a vacancy of O at the 180° domain wall on (110) in tetragonal PbTiO3, with a and b clamped to SrTiO3, charge +2, defect at (0.5, 0.5, 0) of the non-polar parent's cell, one defect per 91 Å² of wall; LDA on r2SCAN+rVV10 geometries (remark: not checked against measurements; may not be converged with the cell's length); barrier for the same area of wall without the defect 0.373 eV
Hf_Zn substitutional defect at the 180° DW on (21-30) in wz-ZnO, an IDB* with a kink every 2½ cells, whose step moves those kinks, charge +2, one defect per 89 Å² of wall; PBEsol on r2SCAN+rVV10 geometries (remark: not checked against measurements); barrier for the same area of wall without the defect 0.482 eV